At the r²SCAN+rVV10 with HSE06 band edges level, Ibam Ba2ZnSb2(010) on C2/c BiVO4(010) shows a valence offset (film less substrate) of 2.69 eV and a conduction offset (film less substrate) of 0.167 eV.
At the r²SCAN+rVV10 level, P-4m2 AlGaAs2(001) [zincblende (100)] on I-42m Cu2WS4(001) shows a work of separation of 0.459 J/m², a shortest distance across of 2.70 Å and an interface dipole of 0.365 eV.
According to HSE, Al2InP3 in Imm2 has a complexity factor of the electrons in HSE06 of 1.8, an electron mass in HSE06, in the lightest direction of 0.27 mₑ, an electron mass in HSE06, in the heaviest direction of 0.54 mₑ, a least vertical distance from the electrons' band to the next, near its edge, in HSE06 of 0.66 eV, an assured complexity factor of the electrons in HSE06 of 1.2 and an assured density-of-states mass of the electrons in HSE06 of 0.40 mₑ.
According to r²SCAN+rVV10, a film of Ir2P(111) (Fm-3m) on Au(111) (Fm-3m) has a work of separation of 2.58 J/m², a shortest distance across of 2.63 Å and a contact potential of -0.268 eV.
At the r²SCAN+rVV10 level, a BiTeCl/GaS heterobilayer shows a binding energy of 10.4 meV/Å², a spacing of 3.35 Å and an interface dipole of 0.00953 eV.
According to HSE06 with r²SCAN's spin-orbit shift, a Mo0.5W0.5S2/SnSb2Te4 heterobilayer has a calculated lower sheet's gap of 0.585 eV and a calculated upper sheet's gap of 2.05 eV.
At the r²SCAN+rVV10 level, Fm-3m NaBr(100) on Fd-3m ZnAl2O4(100) shows a work of separation of 0.862 J/m², a shortest distance across of 2.17 Å and an interface dipole of -1.53 eV.
At the r²SCAN+rVV10 with HSE06 band edges level, P63/mmc WSe2(0001) on Fm-3m Li2Se(111) shows a valence offset (film less substrate) of 0.0420 eV and a conduction offset (film less substrate) of -2.22 eV.
At the r²SCAN+rVV10 level, a film of Mg(0001) (P63/mmc) on ZnP2(001) (P43212) shows a shortest distance across of 2.56 Å and an interface dipole of -0.159 eV.
At the HSE06 with spin–orbit coupling level, the In0.125Ga0.875As/In0.0625Al0.3125Ga0.625As0.8125Sb0.1875 heterojunction on a (001) In0.125Al0.875As substrate shows an electron barrier from the first layer into the second of 0.394 eV, a hole barrier from the first layer into the second of -0.0729 eV, a calculated first layer's gap of 1.02 eV and a calculated second layer's gap of 1.34 eV.
At the r²SCAN+rVV10 level, a film of Mg2Si(111) (Fm-3m) on Xe(111) (Fm-3m) shows a work of separation of 0.161 J/m², a shortest distance across of 3.43 Å and an interface dipole of 0.801 eV.
At the r²SCAN+rVV10 with HSE06 band edges level, LaAlO3(11-20) (R-3c) grown on Si(110) (Fd-3m), fit 2 shows a valence offset (film less substrate) of -4.40 eV and a conduction offset (film less substrate) of -0.270 eV. Experimentally, the interface of Si with LaAlO3 has a valence band offset of 3.2 eV (in size, film, XPS). Experimentally, the interface of Si with LaAlO3 (amorphous) has a conduction band offset of 1.8 eV (LaAlO3's edge is the higher, film).
At the r²SCAN+rVV10 with HSE06 band edges level, CrI3(0001) (R-3) grown on Nd2O3(0001) (P-3m1) (remark: 4f levels left out) shows a valence offset (film less substrate) of 0.493 eV and a conduction offset (film less substrate) of -3.30 eV.
According to r²SCAN+rVV10 with HSE06 band edges, Sb2Se3(100) (Pnma) grown on Bi2In4S9(001) (P21/m) has a valence offset (film less substrate) of 0.768 eV and a conduction offset (film less substrate) of -0.196 eV.
At the r²SCAN+rVV10 level, a film of VN(100) (Fm-3m) on As2Se3(010) (P21/c) shows a shortest distance across of 2.67 Å and an interface dipole of -0.683 eV.
At the r²SCAN level, V3Nb on amorphous HfSiO4 (remark: a learned potential made the glass; this method failed a lab check: effective work function on HfO₂) shows an effective work function of 4.13 eV.
According to r²SCAN+rVV10 with HSE06 band edges, Cs2HgO2(001) (I4/mmm) grown on InP(110) (F-43m) has a valence offset (film less substrate) of 0.975 eV and a conduction offset (film less substrate) of 3.00 eV.
According to a dielectric-dependent hybrid with spin–orbit coupling, the β-Al0.75Ga1.25O3/β-Al1.25In0.25Ga0.5O3 heterojunction on a (001) β-Ga2O3 substrate (remark: this method failed a lab check: barrier for holes) has a hole barrier from the first layer into the second of 0.194 eV.
According to r²SCAN, tellurium in copper has a slope of the stacking-fault energy of -9.82 mJ/m² per at.%, a stacking-fault energy of the pure metal of 51.1 mJ/m² and a volume added per dissolved atom of 13.4 Å³.
According to r²SCAN+rVV10, a film of Mo2C(101) (Pbcn) on W2C(101) (Pbcn), fit 2 has a work of separation of 7.10 J/m², a shortest distance across of 2.09 Å and a contact potential of 0.187 eV.
At the r²SCAN+rVV10 level, a film of PrOCl(001) (P4/nmm) on Cu2ZnGeSe4(001) (I-42m) shows a work of separation of 0.423 J/m², a shortest distance across of 2.67 Å and an interface dipole of -0.161 eV.
At the r²SCAN+rVV10 with HSE06 band edges level, BeO(10-10) (P63mc) grown on ZnWO4(010) (P2/c) shows a valence offset (film less substrate) of 0.381 eV and a conduction offset (film less substrate) of 5.63 eV.
According to HSE06 with spin–orbit coupling, the In0.3125Ga0.6875Sb/GaSb heterojunction on a (001) In0.3125Ga0.6875Sb substrate has an electron barrier from the first layer into the second of 0.0824 eV, a hole barrier from the first layer into the second of -0.0682 eV, a calculated first layer's gap of 0.282 eV and a calculated second layer's gap of 0.296 eV.
At the r²SCAN+rVV10 with HSE06 band edges level, Cmce BaB2Se6(001) on Fm-3m Mg2Ge(110) shows a valence offset (film less substrate) of -0.881 eV and a conduction offset (film less substrate) of 1.29 eV.
At the r²SCAN+rVV10 with HSE06 band edges level, AuSn(0001) (P63/mmc) on top of BaMg2P2(0001) (P-3m1), fit 2 (remark: this method failed a lab check: a barrier's change between two metals on one substrate) shows an electron barrier of 0.388 eV and a hole barrier of 1.37 eV.
According to a dielectric-dependent hybrid with spin–orbit coupling, the SrSnO3/Na0.5Ag0.5TaO3 heterojunction on a (001) AgTaO3 substrate has a hole barrier from the first layer into the second of -1.10 eV, a calculated first layer's gap of 4.67 eV and a calculated second layer's gap of 3.53 eV.
At the r²SCAN+rVV10 level, the Sc(0001)–NaF(110) interface (remark: this method failed a lab check: a work of adhesion's change between two substrates) shows a work of separation of 0.930 J/m², a work of adhesion (at most twice the metal's surface energy) of 0.932 J/m² and a contact angle of 112 degrees.
According to r²SCAN+rVV10, a film of OsAs2(010) (Pnnm) on InGaN2(100) (Pmc21) [wurtzite (11-20)] has a work of separation of 1.77 J/m², a shortest distance across of 1.84 Å and an interface dipole of -0.226 eV.
At the r²SCAN+rVV10 level, a film of MoP(0001) (P-6m2) on Sr3P2O8(0001) (R-3m) (remark: this method failed a lab check: work of separation) shows a work of separation of 0.737 J/m².
At the r²SCAN+rVV10 with HSE06 band edges level, KPrO2(0001) (R-3m) grown on CuGaS2(101) (I-42d), fit 2 (remark: 4f levels left out) shows a valence offset (film less substrate) of 1.34 eV and a conduction offset (film less substrate) of 4.18 eV.
At the r²SCAN+rVV10 with HSE06 band edges level, CF on CdPSe3 shows an electron barrier from the lower sheet into the upper of -0.267 eV.
At the r²SCAN+rVV10 level, a film of SiO2(10-11) (P3221) on TiO2(100) (P42/mnm), fit 2 shows a shortest distance across of 1.60 Å.